Simulation summary

Within transition-state theory on rev-vdW-DF2//r2SCAN+rVV10, the reaction MoO2Br2 → MoO2Br* + Br* at a full inhibitor layer of (dimethylamino)trimethylsilane (bound by SiMe3(NMe2) → SiC5H14N* + ½ H2; 2.0 per nm²), less one molecule per cell, on bare W(110) (1.48 nm² cell, gas at 10 Pa) (remark: not checked against measurements; with estimated vibrations) is found to have a log10(r_net / s⁻¹) per site at 250 °C, competing reactions neglected of 4.0, a log10(r_net / s⁻¹) per site at 400 °C, competing reactions neglected of 3.5 and a log10(r_net / s⁻¹) per site at 550 °C, competing reactions neglected of 3.1.
The reaction Ru(tmm)(CO)3 → Ru(tmm)(CO)2* + CO (Ru(tmm)(CO)3 = tricarbonyl(trimethylenemethane)ruthenium) at a full inhibitor layer of (dimethylamino)trimethylsilane (bound by SiMe3(NMe2) + H* → SiC3H9* + C2H7N; 2.5 per nm²) on low-cristobalite SiO2(101) carrying 4.9 single (non-geminal) silanols per nm² (1.63 nm² supercell, gas pressure 10 Pa) was studied in transition-state theory on ωB97M-V//r2SCAN+rVV10 (remark: not checked against measurements; with estimated vibrations), where its log10(r_net / s⁻¹) per site at 150 °C, competing reactions neglected equals -23.0, its log10(r_net / s⁻¹) per site at 250 °C, competing reactions neglected equals -18.6 and its log10(r_net / s⁻¹) per site at 350 °C, competing reactions neglected equals -15.6.
Within transition-state theory on optB88-vdW//r2SCAN+rVV10, the reaction Cu(dmap)2 → Cu(dmap)* + dmap* (Cu(dmap)2 = bis(1-dimethylamino-2-propoxo)copper) on Ru(0001) (clean surface) (1.57 nm² supercell, gas pressure 10 Pa) (remark: r2SCAN+rVV10 missed its lab check on sticking probabilities; a higher saddle may lie on the way; the adsorbed molecule has a nearly broken bond; the product can fall back, so it assumes a further step that takes 1 s; with estimated vibrations) is found to have a log10(r_net / s⁻¹) per site at 150 °C, competing reactions neglected of -0.6, a log10(r_net / s⁻¹) per site at 250 °C, competing reactions neglected of 1.8, a log10(r_net / s⁻¹) per site at 350 °C, competing reactions neglected of 1.8 and a log10(r_net / s⁻¹) per site at 450 °C, competing reactions neglected of 1.4.
Within transition-state theory on HSE06-D3(BJ)//r2SCAN+rVV10, the reaction O-H* + MoCl5 → O-MoCl4* + HCl at a full inhibitor layer of (dimethylamino)trimethylsilane (bound by SiMe3(NMe2) + H* → SiC3H9* + C2H7N; 2.7 per nm²), less one molecule per cell, on amorphous MoO3 slab with a surface OH density of 4.1 per nm², modeling the native oxide on molybdenum (1.46 nm² supercell, gas pressure 10 Pa) (remark: not checked against measurements; from a constrained structure, not a true saddle; one patch of a glass that a learned potential made; the products lie above the transition state; with estimated vibrations) is found to have a log10(r_net / s⁻¹) per site at 250 °C, competing reactions neglected of 1.8, a log10(r_net / s⁻¹) per site at 400 °C, competing reactions neglected of 1.3 and a log10(r_net / s⁻¹) per site at 550 °C, competing reactions neglected of 1.1.
The reaction C4H9S* → C4H8S + H* at a full inhibitor layer of diethyl sulfide (bound by Et2S → C4H9S* + ½ H2; 2.7 per nm²) on bare Cu(111) (1.48 nm² cell) was studied in transition-state theory on optB88-vdW//r2SCAN+rVV10 (remark: r2SCAN+rVV10 missed its lab check on layers' densities and losses; faster ways of decomposing weren't searched), where its log10(r_net / s⁻¹) per site at 150 °C, competing reactions neglected equals -0.4, its log10(r_net / s⁻¹) per site at 250 °C, competing reactions neglected equals 2.2, its log10(r_net / s⁻¹) per site at 350 °C, competing reactions neglected equals 4.0 and its log10(r_net / s⁻¹) per site at 450 °C, competing reactions neglected equals 5.3.
Within transition-state theory on rev-vdW-DF2//r2SCAN+rVV10, the reaction RuCpEt(CO)2 → Ru(C5H5)Et(CO)* + CO* (RuCpEt(CO)2 = dicarbonyl(cyclopentadienyl)(ethyl)ruthenium) on pristine (100) surface of TiN (1.16 nm² supercell, gas pressure 10 Pa) (remark: this method missed its lab check on sticking probabilities; the product can fall back, so it assumes a further step that takes 1 s; with estimated vibrations) is found to have a log10(r_net / s⁻¹) per site at 150 °C, competing reactions neglected of -7.8, a log10(r_net / s⁻¹) per site at 250 °C, competing reactions neglected of -9.3, a log10(r_net / s⁻¹) per site at 350 °C, competing reactions neglected of -10.4 and a log10(r_net / s⁻¹) per site at 450 °C, competing reactions neglected of -11.2.
Within transition-state theory on HSE06-D3(BJ)//r2SCAN+rVV10, the reaction RuCp2 → Ru(C5H5)* + C5H5* (RuCp2 = bis(cyclopentadienyl)ruthenium) on amorphous Al2O3 with no terminating surface groups (1.11 nm² supercell, gas pressure 10 Pa) (remark: r2SCAN+rVV10 missed its lab check on sticking probabilities; a lower path may exist; includes a rearrangement of the surface; one patch of a glass that a learned potential made; the product can fall back, so it assumes a further step that takes 1 s) is found to have a log10(r_net / s⁻¹) per site at 150 °C, competing reactions neglected of -17.3, a log10(r_net / s⁻¹) per site at 250 °C, competing reactions neglected of -15.3, a log10(r_net / s⁻¹) per site at 350 °C, competing reactions neglected of -14.8 and a log10(r_net / s⁻¹) per site at 450 °C, competing reactions neglected of -14.5.
The reaction MoO2Br2 → MoOBr2* + O* at a full inhibitor layer of butanethiol (bound by BuSH → C4H9S* + ½ H2; 5.9 per nm²) on Mo(110) (clean surface) (1.54 nm² supercell, gas pressure 10 Pa) was studied in transition-state theory on r2SCAN+rVV10 (remark: not checked against measurements; from a constrained structure, not a true saddle; the adsorbed precursor is ionized, so this holds only at about one per cell; the inhibitors move aside, over an unknown barrier; the top may be a constrained point on the way into the layer; with estimated vibrations), where its log10(r_net / s⁻¹) per site at 250 °C, competing reactions neglected equals -16.0, its log10(r_net / s⁻¹) per site at 400 °C, competing reactions neglected equals -12.6 and its log10(r_net / s⁻¹) per site at 550 °C, competing reactions neglected equals -10.4.